DFT results

Hf₄PtCo (space group No. 123) was studied in HSE, where its net spin moment equals 0.2 μB per atom. Within GGA-PBEsol, ZrNbW₂N₂ (space group No. 38) is found to have a calculated band-gap energy of 0.0 eV. CdMg2S2Se (space group Cmc21) was studied in PET-OMAD-S (machine-learned potential) (remark: without LO-TO splitting), where its highest optical phonon frequency at Γ equals 341 cm^-1. Within r2SCAN+D3(BJ), SiSSe (space group No. 46) (at 6 GPa) (remark: without LO-TO splitting) is found to have a highest optical phonon frequency at Γ of 608 cm^-1. LiBSnO₄ (space group No. 82) was studied in PBEsol+D3(BJ), where its calculated minimum direct band gap equals 3.186 eV. Mn₂Fe₂InGa₃ (space group No. 69) was studied in SevenNet-l3i5 (machine-learned potential) (remark: not the ground state), where its Voigt–Reuss–Hill shear modulus equals 38.27 GPa, its isotropic Young's modulus in the Voigt–Reuss–Hill (VRH) scheme equals 100.7 GPa, its highest Γ-point phonon frequency of the simulation cell equals 282.6 cm^-1, its ν (Hill average) equals 0.316, its longitudinal sound speed in the polycrystalline material equals 4.216 km s⁻¹ and its transverse acoustic velocity vT in polycrystalline form equals 2.185 km s⁻¹. Within B1WC, Gd3RbNa2S6 (space group C2/m) is found to have a calculated band-gap energy of 2.9 eV. TaNi2 (space group Cmcm) (on the lattice of TaPt2) was studied in GGA-PBEsol, where its average DOS within approximately ±0.4 eV of the Fermi level equals 0.547 states/eV per atom and its highest Γ-point phonon frequency of the simulation cell equals 180.5 cm^-1. ZnAl₂S₄ (space group No. 166) was studied in r2SCAN+D3(BJ) (remark: without LO-TO splitting), where its highest optical phonon frequency at Γ equals 598 cm^-1. Within r2SCAN-L, SnSi₂Ge₃ (space group No. 119) (+2% [001] uniaxial strain, lateral dimensions fixed) is found to have a strain energy of 1.048 meV/atom and a longitudinal stress in uniaxial tension (+) or compression (−) of 2.359 GPa. Within HSE12, SrZn₂Ge₂ (space group No. 164) (keeping the SrSn₂Ge₂ lattice) is found to have an average DOS within approximately ±0.2 eV of the Fermi level of 0.409 states/eV per atom. Within GAM, InGaAl₄P₂Sb₄ (space group No. 8) is found to have a calculated band-gap energy of 0.6 eV. TiCuZnGe (space group No. 47) was studied in PET-OMAD-S (machine-learned potential) (remark: without LO-TO splitting), where its highest optical phonon frequency at Γ equals 301 cm^-1. Within WC, ScGeIO6 (space group P312) (remark: doubtful: it relaxed to a cell whose proportions differ from the given one's by over 8%) is found to have a softest optical mode frequency at q = 0 (negative if unstable) of 47.26 cm^-1. CaRu₂P₂ (space group No. 139) was studied in PET-OMat-S (machine-learned potential), where its volume per atom equals 16 A^3/atom. KCdCl₂Br (space group No. 123) was studied in PET-MAD-S 1.6 (machine-learned potential), where its ΔEf equals -1.6 eV atom⁻¹. Hf₂PtSi₂ (space group No. 71) was studied in LDA, where its ΔEf equals -1.0 eV atom⁻¹. Within r²SCAN, LiTa₂NbO₈ (space group No. 8) is found to have a ΔEf of -2.9 eV atom⁻¹. Within HSE, InSiP (space group No. 160) is found to have a calculated minimum direct band gap of 1.532 eV. Within PET-OMAD-S (machine-learned potential), Ba₂AuP (space group No. 166) is found to have a ΔEf of -0.8 eV atom⁻¹. SrNiCuSi (space group R3m) (on the lattice of SrNiCuGa) was studied in rVV10, where its average DOS within approximately ±0.2 eV of the Fermi level equals 0.546 states/eV per atom and its mean Fermi velocity ⟨vF⟩ equals 4.895 10⁵ m/s. Within r2SCAN+SOC, Zr3Pt2RuZn3 (space group P-62m) is found to have a volume per atom of 17 A^3/atom. Within GGA-PBEsol, VTaC₂ (space group No. 99) is found to have an average DOS within approximately ±0.4 eV of the Fermi level of 0.468 states/eV per atom, a Voigt–Reuss–Hill shear modulus of 215.8 GPa, an isotropic Young's modulus in the Voigt–Reuss–Hill (VRH) scheme of 529.3 GPa, a second-order elastic constant C11 of 620.5 GPa, a second-order elastic constant C12 of 242.0 GPa and a second-order elastic constant C13 of 136.1 GPa. Within TM, SnSb (space group R3m) (on the lattice of BiSb) is found to have an average DOS within approximately ±0.2 eV of the Fermi level of 0.515 states/eV per atom and a mean Fermi velocity ⟨vF⟩ of 10.86 10⁵ m/s. Within r²SCAN, BaPdCdGa (space group No. 160) is found to have a softest optical mode frequency at q = 0 (negative if unstable) of 62.35 cm^-1. SiGe₃ (space group No. 160) (under biaxial strain of +1.5% in the (0001) plane) was studied in HSE, where its calculated minimum direct band gap equals 0.730 eV, its strain energy equals 5.889 meV/atom and its average in-plane stress (tensile positive) equals 2.760 GPa. Li₃YSc₂S₃Te₃ (space group No. 157) (under biaxial strain of +0.8% in the (101̄0) plane) was studied in PET-OMAD-S (machine-learned potential) (remark: without LO-TO splitting), where its highest optical phonon frequency at Γ equals 372 cm^-1. Cs₂AgF₅ (space group No. 123) was studied in HSE12s, where its calculated band-gap energy equals 2.3 eV. BaYPt₂ (space group No. 123) (keeping the CaYPt₂ lattice) was studied in HSE, where its average DOS within approximately ±0.2 eV of the Fermi level equals 0.281 states/eV per atom and its mean Fermi velocity ⟨vF⟩ equals 8.100 10⁵ m/s. Within r²SCAN, SnPtS₃Te (space group No. 8) is found to have a calculated band-gap energy of 0.2 eV. Ag₅Pd (space group No. 189) (keeping the Ag₅In lattice) was studied in r²SCAN, where its softest optical mode frequency at q = 0 (negative if unstable) equals 61.07 cm^-1. KLiZnTe2 (space group P3m1) was studied in GGA-PBEsol, where its electron effective mass equals 0.13 m_0.